Calculated properties

Task: estimate the r2SCAN+rVV10 result for the band of the antisymmetric N-H stretch of weakly hydrogen-bonded NH2 bonded to two Mo (one mode per cell) at the reacting site after the step NH3 → NH2* + H* (NH3 dissociates at a bond to H) on Mo(110) covered by half a monolayer of O in 3-fold hollow sites with (2×1) periodicity (1.1 nm² per periodic cell) (remark: not checked against measurements; the product may have lower forms).
Answer: infrared intensity per cell for polarization perpendicular to the surface 0.5 km/mol

Q: What does r2SCAN+rVV10//rev-vdW-DF2 give for the reaction CH2CHCHO* + O* → CH2CHCO* + OH* on Ni(111) (remark: the same calculation in rev-vdW-DF2 missed its lab check)?
A: The activation energy relative to the separately adsorbed reactants is 1.42 eV.

Q: What does DFT-HSE06 give for V_O with added S near the a-HfO2/a-SiO2 interface (at a depth of 1.2 Å in amorphous HfO2 from interface 1) (remark: one site in one model; the defect moves or rebonds away from this site; includes a wider rearrangement of the stack; an unsure charge correction; not checked against measurements)?
A: The detachment energy of sulfur as a free atom, with the charge state staying at +1 is 3.73 eV.

Task: estimate the DFT-PBEsol result for randomly distributed Al vacancies in cubic trinickel aluminide (space group Pm-3m, #221) (defect site fraction 12.0/100 overall, 48% on Al sites, spin-polarized with FM initial guess) (remark: the lattice partly rebuilt itself on relaxing; a cell changed shape, which a film might not allow).
Answer: density 8.21 g/cm^3 and volume dilatation referred to a perfect lattice of as many sites (uncertain by no less than 0.5 percentage points) -11.5 %

Q: What does DFT-r2SCAN give for the In-Li pair (In_Zn–Li_Zn) in zinc-blende ZnSe (charge 0, Cs symmetry, local vibrational mode: the highest of 3)?
A: The change in harmonic vibrational wavenumber on substituting ⁶Li for ⁷Li in the defect is 30.5 cm-1.

Task: estimate the HSE06-D3(BJ)//r2SCAN+rVV10 result for the etch reaction SnF4(s) + 4 HI(g) → SnI4(g) + 4 HF(g) of SnF4 in its bulk form (space group I4/mmm) (remark: only r2SCAN+rVV10 has a lab check's verdict).
Answer: overall reaction energy per atom removed -1.39 eV

Task: estimate the optB88-vdW//rev-vdW-DF2 result for the reaction Ti(N(CH3)2)4(g) + 3/2 SiH3Cl(g) → TiSi(s) + 1/2 SiHCl3(g) + 4 CH3NCH2(g) + 4 H2(g) (remark: this method missed its lab check, putting depositions too far uphill).
Answer: reaction energy (electronic) 5.08 eV, reaction free energy ΔG(T = 200 °C, pi = 1 bar for each gas) 0.58 eV, reaction free energy ΔG(T = 300 °C, pi = 1 bar for each gas) -0.20 eV and reaction free energy ΔG(T = 400 °C, pi = 1 bar for each gas) -0.99 eV

Q: What does LAK on r2SCAN geometries give for an O atom (bonded to 3 Zn; 3.20 Å from the defect) at an O vacancy holding one H (charge +1; as H on metal; the missing O was bonded to 1 Ga and 2 Zn; nearest metals Ga at 1.7 Å, Zn at 2.0 Å, Zn at 2.2 Å, Zn at 2.9 Å and Zn at 3.8 Å) in a-Ga-Zn-O (cation ratio Ga:Zn = 1:1) (remark: such values missed their lab check; a learned potential made the glass)?
A: The nuclear quadrupole coupling constant C_Q of ¹⁷O is 4.91 MHz.

Q: What does DFT-r2SCAN give for C on Si's site next to C on Si's site in 3C-SiC (space group F-43m) (3C polytype, charge +2, Cs symmetry, local vibrational mode: the highest of 6, mainly a stretch of C-C) (remark: the structure may be metastable in r2SCAN)?
A: The harmonic wavenumber ν̃ is 1112 cm-1, the harmonic frequency with both ¹²C atoms of the defect replaced by ¹³C is 1089 cm-1 and the harmonic vibrational frequency with carbon-13 substituted for carbon-12 at a neighboring site 1.48 Å from the defect's carbon atom is 1094 cm-1.

Q: What does DFT-HSE06 give for a Ga dangling bond with N_3 back-bonding and an added O, near the Si3N4/GaN interface on the polar faces (d = 0.6 Å into GaN, interface 1: Ga-polar GaN(0001)/Si3N4) (remark: one site in one model; the passivant also bonds to other atoms; the defect moves or rebonds away from this site)?
A: The total spin moment in charge state +1 is 0.00 Bohr magnetons, the nearest-neighbour distance of the O atom (O–Si), q = +1 is 1.613 Å and the net atomic charge on the O atom from IAO population analysis, charge state +1 is -0.88 e.

Task: estimate the DFT-r2SCAN result for W_Al at the CSL interface between Al3Sc(111) and wurtzite AlN(000-1) with N termination of the AlN (one solute atom per 1.16 nm², with AlN strained 3.2% and 3.2% to fit a 4:13 surface-cell match at 13.9° rotation) (remark: not checked against measurements; an idealized interface, with no sites tried inside the AlN; the conductor would break within itself first; the fracture surfaces are metastable).
Answer: free-surface segregation energy from a substitutional site in bulk Al3Sc (negative if bound), solute on the Al3Sc fracture surface -0.32 eV

Task: estimate the r2SCAN+rVV10//rev-vdW-DF2 result for the reaction Ti(CH3)2Cp2(g) + 3/4 N2H4(g) → TiN(s) + 2 CpH(g) + 1/12 N2(g) + 2 CH3(g) + 1/3 NH3(g) (remark: this method missed its lab check, putting depositions too far uphill).
Answer: reaction energy (electronic) 1.03 eV, reaction free energy ΔG(T = 200 °C, pi = 1 bar for each gas) -1.33 eV, reaction free energy ΔG(T = 300 °C, pi = 1 bar for each gas) -1.75 eV and reaction free energy ΔG(T = 400 °C, pi = 1 bar for each gas) -2.16 eV

Task: estimate the r2SCAN+rVV10 with HSE06 band edges result for an I-on-Se substitution (I_Se) in 2H-molybdenum diselenide (space group P63/mmc, #194) (remark: not converged with the cell's size; such peaks were too low in GaN; this method missed its lab check on levels).
Answer: luminescence band maximum for radiative capture of a hole by the defect with charge 0 1.01 eV

Q: What does DFT-r2SCAN give for Cu_Ga at the P core of the 30° Shockley partial dislocation in cubic gallium phosphide (space group F-43m, #216) (Burgers vector 1/6⟨112⟩, line along ⟨110⟩, glide plane (111), core structure: glide set, with its core atoms paired along the line, one defect per 15.4 Å of line) (remark: not checked against measurements; includes the potential of a charged line, which depends on the cell)?
A: The core-site defect level (-1/-2) above bulk Ev is 0.81 eV.

Task: estimate the r2SCAN+rVV10 on rev-vdW-DF2 geometries result for an ordered monolayer of the phosphonic acid C10H6F17O3P (R-PO(OH)2 → RPO3H* + ½ H2, R = 1H,1H,2H,2H-perfluorodecyl) on pristine Pd(111) (molecules packed at 2.54 per nm², 1 to a cell) (remark: not checked against measurements; r2SCAN+rVV10's magnetism here may be an artefact; without spin, though the layer may be magnetic).
Answer: energy of reaction per attached molecule starting from the unfunctionalised substrate and the gas (negative if downhill) -1.98 eV

Q: What does RPBE on r2SCAN geometries give for Re_i in amorphous Ti47N33O20 (geometry-optimized from the largest cavities, site average) (remark: the same calculation in r2SCAN missed its lab check; a learned potential made the glass; a lower path may be missing; other atoms move most in some hops; single hops understate the barrier to diffusion)?
A: The minimum migration energy for one hop is 1.99 eV and the E_sol at the TS of the minimum-barrier hop (vs. bulk Re) is 4.31 eV.

Task: estimate the r2SCAN ΔSCF on r2SCAN+rVV10 geometries result for a C atom (bonded to H and 2 C, and to Al of the surface) of intact adsorbed phenol on pristine RuAl(110) (surface coverage 1.00 nm⁻²) (remark: its lab check passed, but had no case like this).
Answer: C 1s core-level binding energy relative to EF (calibrated against one experimental peak) 284.29 eV

Task: estimate the DFT-r2SCAN result for the C-H pair (C_N–H_i) in wurtzite aluminum nitride (space group P63mc, #186) (defect charge +1, Cs point symmetry).
Answer: C–H bond length at the defect 1.101 Å and net integrated spin magnetization 1 Bohr magnetons

Task: estimate the r2SCAN+rVV10 result for the ligand transfer F* + SiCl2(CH3)2 → Cl* + SiFCl(CH3)2, which hands Cl to the added Ga atom (originally bonded to 6 F) on GaF3(01-12) with one added GaF3 unit (2.01 nm² cell) (remark: the product has a lower form).
Answer: ZPE correction to the reaction energy (separated reactants → separated products) 0.00 eV

Task: estimate the TASK result for V_Al near the Si3N4/Al0.25Ga0.75N interface on the polar faces of Al0.25Ga0.75N (Al0.25Ga0.75N side of interface 2, the N-face (000-1) of Al0.25Ga0.75N facing Si3N4, 1.4 Å in, 4 N neighbours) (remark: one site in one model; shallow levels aren't counted; includes a wider rearrangement of the stack).
Answer: stable charge state q at EF = EV (Al0.25Ga0.75N) 3 e and stable charge state at the CBM of Al0.25Ga0.75N -3 e

Task: estimate the PBEsol ΔSCF on r2SCAN+rVV10 geometries result for a C atom (bonded to 3 F and C; one of 2 alike) of intact adsorbed hexafluoroacetylacetone (enol) on wurtzite ZnO(10-10) face after fluorination to 11.9 F atoms per nm² (surface coverage 0.75 nm⁻²) (remark: its lab check passed, but had no case like this; the surface is metastable, as it has a lower form; at best metastable, as a reacted form is lower; a bond of the surface opens).
Answer: C 1s core-level binding energy (CLBE, from the surface's pre-adsorption vacuum level, aligned to one measured peak) 298.61 eV

Q: What does r2SCAN+rVV10 give for the reaction Y-O-H* + InMe3 → Y-O-InMe2* + CH4 (next cycle's ligand exchange; following O-H* + YCp3 → O-Y(C5H5)2* + CpH and then O-Y(C5H5)2* + H2O → O-Y(C5H5)(OH)* + CpH and then O-Y(C5H5)(OH)* + H2O → O-Y(OH)2* + CpH; the grafted Y is bonded to three O and one OH of the surface) on (101) face of α-cristobalite (SiO2) bearing 4.9 single silanols (≡Si–OH) per square nanometre (A_cell = 1.63 nm²) (remark: a surface group had already gained or lost an atom, unlike in the equation; the reference surface relaxed to a lower form; the starting fragment isn't quite the equation's)?
A: The ZPE correction to the activation energy relative to the adsorbed state is -0.10 eV, the zero-point energy correction to the transition-state energy relative to the separated reactants is -0.04 eV, the ΔZPE_ads (pre-reaction state) is 0.07 eV and the ZPE correction to the reaction energy from separated reactants to separated products is 0.06 eV.

Q: What does rev-vdW-DF2 give for the CH3C(CH2)OH/Pt(111) adsorption system?
A: The shortest interfacial C–Pt bond, adsorbate C to surface Pt is 2.09 Å, the C–C bond distance in the adsorbate is 1.51 Å and the r(C–O) within the adsorbate is 1.38 Å.

Task: estimate the LAK ΔSCF on r2SCAN geometries result for a random atom in InGaZnO4 (amorphous, quench rate = 3 K/ps) (undefected) (remark: not checked against measurements; a learned potential made the glass).
Answer: O 1s core-level shift (CLS) from the mean O 1s binding energy of the defect-free film, averaged over the 7 sites with 1 In and 2 Ga nearest neighbours 0.19 eV, average O 1s binding energy shift of the 8 O atoms coordinated by 1 In, 1 Ga and 1 Zn, with respect to the O average in the defect-free film -0.15 eV, O 1s core-level shift (CLS) from the mean O 1s binding energy of the defect-free film, averaged over the 3 sites with 1 In and 3 Zn nearest neighbours -0.11 eV, Zn 2p XPS binding-energy shift from the element's mean in the defect-free film (16-site average) 0.02 eV and Zn 2p core-level shift (CLS) from the mean Zn 2p BE of the defect-free film, minimum across 16 sites -0.61 eV

Task: estimate the DFT-r2SCAN result for an O atom (bonded to 2 Ga and 1 Zn; 3.40 Å from the defect) at an O vacancy (charge 0; the missing O was bonded to 1 Ga and 2 Zn; nearest metals Zn at 1.5 Å, Ga at 1.7 Å, Zn at 1.9 Å, Ga at 3.2 Å and In at 3.6 Å) in amorphous phase of In-Ga-Zn-O with 1:4:1 cation stoichiometry (remark: such values missed their lab check; a learned potential made the glass; includes a lasting rearrangement of the glass).
Answer: nuclear quadrupole coupling constant C_Q of ¹⁷O 5.87 MHz and asymmetry parameter of the nuclear quadrupole interaction 0.76

Task: estimate the r2SCAN on r2SCAN+rVV10 geometries result for the reaction C=C + HBr → C(Br)-CH of one molecule with one C=C bond in a-C:H network whose H atomic fraction is 36% (represented by C96H54) (at a representative 1.32 Å double bond between two C, attacked C bonded to 3 C, the second C to 3 C at angles of 116° and 126° to the bond) (remark: barely checked against measurements; the glass is a bond-switching model; probably about 0.2 eV too low, to judge by coupled cluster on molecules).
Answer: ETS (vs. free gas + empty glass) 2.29 eV

Task: estimate the DFT (LDA) result for a bilayer of H-MoSTe (S-Mo-Te from the bottom) in AbA BcB stacking (stacking written from the bottom layer up, anion sites capitalized) (remark: not checked against measurements; rough, as the gap is nearly or fully closed).
Answer: valence-band maximum (VBM) vs. vacuum above the slab -3.658 eV and CBM vs. vacuum (top surface) -3.544 eV

Task: estimate the DD-PBE0 on HSE06 geometries result for the Ta-vacancy pair (Ta_Sn–Va_Sn) in rutile tin dioxide (space group P42/mnm, #136) (charge -2, spin 1/2, about C1 symmetry, nucleus: O with 2 Sn at 2.07 to 2.10 Å, with the most spin).
Answer: isotropic ¹⁷O hyperfine constant A_iso -49.8 MHz, axial component of the ¹⁷O hyperfine tensor, (A∥ − A_iso)/2 -134 MHz, ¹⁷O quadrupolar coupling constant CQ -14.3 MHz and local spin population from Voronoi analysis 0.913 electrons

Task: estimate the r2SCAN+rVV10 result for initially bare GaN(10-10), after adsorbing 1.0 HBr per nm² (0.99 nm² cell).
Answer: number of cleaved back bonds in the supercell 0

Task: estimate the HSE06 on r2SCAN geometries result for a Zn atom (bonded to 4 O; 3.15 Å from the defect) at an O vacancy (charge +2; the missing O was bonded to 2 In, 1 Ga and 1 Zn; nearest metals Zn at 2.3 Å, In at 2.5 Å, In at 2.7 Å, Ga at 2.9 Å and In at 3.1 Å) in amorphous phase of In-Ga-Zn-O with 3:1:1 cation stoichiometry (remark: such values missed their lab check; a learned potential made the glass).
Answer: ⁶⁷Zn NMR quadrupolar coupling parameter C_Q 16.8 MHz

Task: estimate the DFT-r2SCAN result for the H interstitial near the amorphous Al2O3/bixbyite In2O3(001) interface (0.6 Å deep in the amorphous Al2O3 measured from interface #2, number of bonds: 1 to O for charge +1 e, 2 to Al for charge -1 e) (remark: one site in one model; one charge is only metastable; the same calculation in HSE06 missed its lab check).
Answer: E(+1/0) − EV in bixbyite In2O3 4.92 eV

Q: What does DFT-r2SCAN give for a Ba-on-Ga substitution (Ba_Ga) in cubic Ga3AlP4 (space group P-43m, #215) (ordered phase of the alloy)?
A: The d_min(Ba–P), q = +1 is 2.78 Å, the distance of the Ba atom from the lattice site, charge +1 is 0.90 Å, the d_min(Ba–P), q = 0 is 2.85 Å, the distance of the Ba atom from the lattice site, charge 0 is 0.79 Å, the d_min(Ba–P), q = -1 is 2.89 Å and the distance of the Ba atom from the lattice site, charge -1 is 0.53 Å.